Computed values

PBE0-D3(BJ)//ωB97X-D3(BJ) run on gas-phase ion-pair formation e⁻ + Hf(tBu)Cl3 → HfCl3⁻ + tBu⁺ + e⁻ (remark: not checked against measurements) finished: thermochemical threshold energy at 0 K = 8.40 eV
B2GP-PLYP-D3(BJ)//ωB97X-D3(BJ) run on gas-phase DI process e⁻ + BH2(OH2) → 2e⁻ + BH2⁺ + H2O (remark: not checked against measurements; the neutral has a lower form) finished: thermochemical threshold energy at 0 K = 8.71 eV
r²SCAN-D4//ωB97X-D3(BJ) run on gas-phase dissociative ionization e⁻ + SiMe3(OAc) → SiMe2(OAc) + CH3⁺ + 2 e⁻ (remark: not checked against measurements) finished: thermochemical threshold energy at 0 K = 13.77 eV
PBE0-D3(BJ)//ωB97X-D3(BJ) run on reaction NI2(g) + e⁻ → NI(g) + I⁻(g) (remark: not checked against measurements) finished: thermochemical threshold energy at 0 K = -1.66 eV
ωB97M-V//ωB97X-D3(BJ) run on gas-phase dissociative electron attachment e⁻ + Ga(acac) → Ga⁻ + acac, acac: acetylacetonato (remark: not checked against measurements; an atom's spin-orbit lowering may be too small) finished: thermochemical threshold energy at 0 K = 4.11 eV
PBE0-D3(BJ)//ωB97X-D3(BJ) run on electron-attachment-induced NCO loss from gas-phase In(NCO)2 giving In(NCO)⁻ (remark: not checked against measurements) finished: thermochemical threshold energy at 0 K = 1.10 eV
B2GP-PLYP-D3(BJ)//ωB97X-D3(BJ) run on polar dissociation of an isolated ReO3Br molecule to ReO3⁺ and Br⁻ by electron impact (remark: not checked against measurements) finished: thermochemical threshold energy at 0 K = 10.81 eV
PBE0-D3(BJ)//ωB97X-D3(BJ) run on gas-phase EI fragmentation pathway MoOFCl + e⁻ → MoOF + Cl⁺ + 2e⁻ (remark: not checked against measurements) finished: thermochemical threshold energy at 0 K = 17.30 eV
ωB97M-V//ωB97X-D3(BJ) run on gas-phase ion-pair formation e⁻ + BHEt → BH⁻ + C2H5⁺ + e⁻ (remark: not checked against measurements) finished: thermochemical threshold energy at 0 K = 11.26 eV
CCSD(T)//ωB97X-D3(BJ) run on gas-phase dissociative electron attachment e⁻ + MoCpH → MoCp + H⁻ (remark: not checked against measurements; some of this molecule's thresholds have a large triples correction; a ground state's spin is unsure) finished: thermochemical threshold energy at 0 K = 2.48 eV
PBE0-D3(BJ)//ωB97X-D3(BJ) run on gas-phase dissociative ionization e⁻ + AlCl2(OtBu) → AlCl(OtBu)⁺ (rearranged) + Cl + 2 e⁻ (remark: not checked against measurements) finished: thermochemical threshold energy at 0 K = 11.89 eV
B2GP-PLYP-D3(BJ)//ωB97X-D3(BJ) run on gas-phase electron-impact dissociative ionization e + GeF3I → GeF3⁺ + I + 2e (remark: not checked against measurements) finished: thermochemical threshold energy at 0 K = 12.85 eV
ωB97M-V//ωB97X-D3(BJ) run on H-loss channel forming MoO⁻ in DEA to gaseous Mo(O)H (remark: not checked against measurements; a ground state's spin is unsure) finished: thermochemical threshold energy at 0 K = 1.82 eV
r²SCAN-D4//ωB97X-D3(BJ) run on gas-phase dissociative electron attachment e⁻ + ZnMe(SH) → ZnMe⁻ + SH (remark: not checked against measurements) finished: thermochemical threshold energy at 0 K = 2.92 eV
ωB97M-V//ωB97X-D3(BJ) run on electron-attachment-induced NC4H8 loss from gas-phase AlCl2(NC4H8) giving AlCl2⁻, ligand: pyrrolidino (remark: not checked against measurements) finished: thermochemical threshold energy at 0 K = 1.58 eV
ωB97M-V//ωB97X-D3(BJ) run on the gas-phase dissociative electron attachment e⁻ + YBr → Y + Br⁻ (remark: not checked against measurements; an atom's spin-orbit lowering may be too small) finished: thermochemical threshold energy at 0 K = 1.21 eV